Task: estimate the SevenNet-0 (machine-learned potential) result for substitutional P on the Si site (P_Si) (site 3 of 5) in ordered Ge₀.₃₇₅Si₀.₆₂₅ in No. 10 (1 in 20).
Answer: substitution energy -0.1 eV

Task: estimate the DFT-PBEsol result for the (101̄0) surface plane of Hf1 Ni3 Zn2 in No. 164 (10.8 Å film).
Answer: surface energy γ 2.1 J m-2